[harmonic transition-state theory on rev-vdW-DF2] SiH3Br(a) → SiH3(a) + Br(a) on the Mo(111) facet (remark: this method missed its lab check on barriers; it probably has a faster way to split; no saddle was found on the path): lg(k_fwd/s⁻¹) at 200 °C = 13.0, lg(k_fwd/s⁻¹) at 300 °C = 13.1, lg(k_fwd/s⁻¹) at 400 °C = 13.1, 300 °C reverse rate constant per site at unit coverages, log10(k/s⁻¹) = -5.2, log10 of the reactive sticking probability at 300 °C = 0.0
[HISS + one-dimensional multiphonon theory with HSE06 coupling] beta-Ga2O3 [C2/m], N in an interstitial position (N_i), net spin 1 μB at charge 0 and 0 μB at charge -1, in a metastable form at charge 0 (remark: the carrier changes its orbital on the way; such values missed their lab check badly, and real capture can be far faster): electron trapping cross-section at room temperature, direct multiphonon mechanism, trap charge 0 before capture = 1.5e-16 cm²
[scalar-relativistic Hartree-Fock] an isolated pair of neutral As and Kr atoms, lowest electronic state found, head-on collision, by centre-of-mass energy (remark: not checked against measurements): classical turning point at 1000 eV = 0.614 Å, classical turning point at 3000 eV = 0.4277 Å
[r²SCAN+rVV10 with PBEsol's Born charges and ε∞] perovskite SrTiO3:Ca (4 Ca_Sr per 8 f.u.), one quasi-random cell, (110) film clamped to the lattice of SrRuO3, space group P1, pseudocubic axes a ≤ b, single domain at 0 K and fixed strain (remark: this method missed its lab check; the perovskite cell's tilts and polarity may come from its cation order; functionals give different space groups; for one orientation of the dopants; the cell is polar, so this may be a frozen ferroelectric's response; omits the quantum motion that keeps real SrTiO3 non-polar): min. principal dielectric constant (static) = 39.6, second-largest eigenvalue of the total (electronic + ionic) dielectric tensor = 204, highest principal value of the static permittivity tensor = 1120
[optB88-vdW//r²SCAN+rVV10] bare (111) face of copper, reaction Hf(NMe2)4 → C8H23HfN4* + H* (by C-H scission; Hf(NMe2)4 = tetrakis(dimethylamido)hafnium) at a full inhibitor layer of butyl(dimethylamino)dimethylsilane (bound by SiMe2(nBu)(NMe2) → SiC8H20N* + ½ H2; 1.3 per nm²), less one molecule per cell,, 1.48 nm² cell (remark: not checked against measurements; no path to this product was searched): energy change of reaction from isolated reactants to adsorbed products = -0.77 eV
[scalar-relativistic r²SCAN] an isolated pair of neutral Ti and Pb atoms, lowest electronic state found, spin-unrestricted: net number of unpaired electrons at 1.3 Å = 2, net number of unpaired electrons at 1.4 Å = 2, net number of unpaired electrons at 1.5 Å = 2, net number of unpaired electrons at 1.6 Å = 2, net number of unpaired electrons at 1.8 Å = 2, net number of unpaired electrons at 2 Å = 4
[rev-vdW-DF2] Ni(CH2CHCH2)Cp adsorbed on Ni/Si-terminated NiSi(111) precovered with 13.0 Si per nm², 1.16 nm² cell (remark: this method missed its lab check on clean surfaces; it binds differently on the clean surface): coverage-induced change in adsorption energy from the clean surface (positive if weaker) = 1.27 eV
[PBEsol + transition-state theory with r²SCAN vibrations] Rh2Si [Pnma], stoichiometric crystal (remark: the same calculation in r2SCAN missed its lab check on diffusion in compounds; a lower path may exist): local Arrhenius slope −kB ∂ln D/∂(1/T) at 300 °C for net-transport, non-tracer D of whole formula units along c = 4.41 eV, lg(D∥c/(cm²/s)) for net, non-tracer transport of complete formula units, T = 100 °C = -59.4, lg(D∥c/(cm²/s)) for net, non-tracer transport of complete formula units, T = 300 °C = -38.6, lg(D∥c/(cm²/s)) for net, non-tracer transport of complete formula units, T = 400 °C = -32.8
[PBEsol on HSE06 geometries] SiO2/4H-SiC structure with polar interfaces, interstitial H (charge +1; at the interface at the C face (000-1) of 4H-SiC; nearest its centre are H at 0.0 Å, C at 1.1 Å and Si at 1.8 Å) in a stack (remark: atoms' shifts narrowly missed their lab check; one small model of the interface): defect-induced initial-state ΔEB(O 1s) for one atom at a distance of 2.7 Å from the defect center = 0.64 eV, defect-induced initial-state ΔEB(C 1s) for one atom at a distance of 2.8 Å from the defect center = 0.73 eV, defect-induced initial-state ΔEB(C 1s) for one atom at a distance of 2.9 Å from the defect center = 0.55 eV, defect-induced initial-state ΔEB(Si 2p) for one atom at a distance of 2.9 Å from the defect center = 0.85 eV, defect-induced initial-state ΔEB(O 1s) for one atom at a distance of 3.0 Å from the defect center = 0.78 eV, defect-induced initial-state ΔEB(Si 2p) for one atom at a distance of 3.2 Å from the defect center = 0.51 eV
[DFT (r2SCAN)] interstitial H in amorphous In-Ga-Zn oxide (In:Ga:Zn = 1:1:2), charge -1, as a hydroxyl whose O is bonded to Ga at 2.04 Å, Zn at 2.12 Å, Zn at 2.16 Å, with the next O 2.32 Å from H (remark: a learned potential made the glass; this method's wavenumbers just missed their lab check): harmonic vibrational frequency of the O-H stretch = 3684 cm⁻¹, O–H bond distance = 0.969 Å, Bader charge of the hydrogen atom = 0.54 e
[rev-vdW-DF2] TiCl4(ads) on clean Re(0001), coverage 0.95 per nm², intact: shortest Ti-Re bond length between adsorbate and surface = 2.58 Å
[DFT (r2SCAN)] zinc-blende AlAs, interstitial N diffusion, path: the lowest for long-range travel, charge -1 (remark: not checked against measurements): lowest eigenvalue of the saddle-point elastic dipole tensor relative to the orientation-averaged ground state (positive for lattice expansion) = -6.7 eV, intermediate principal value of the saddle-point elastic dipole tensor relative to the orientation-averaged ground state (positive = expansive) = -1.8 eV, largest eigenvalue of ΔPij = Pij(saddle) − ⟨Pij(ground state)⟩ averaged over orientations (positive for lattice expansion) = 4.1 eV